Au2AgAl (I4/mmm) was studied in r2SCAN, where its nearest neighbours (Au–Ag) equals 2.80 Å and its nearest neighbours (Au–Al) equals 2.80 Å.

tetragonal BaIn2As (P4mm) was studied in r²SCAN+rVV10, where its plasma frequency equals 3.24 eV, its rms Fermi velocity equals 7.47 ×10⁵ m/s, its resistivity times mean free path equals 35.7 ×10⁻¹⁶ Ω m², its lowest plasma frequency equals 0.87 eV, its highest plasma frequency equals 3.92 eV and its resistivity times mean free path along best axis equals 24.7 ×10⁻¹⁶ Ω m².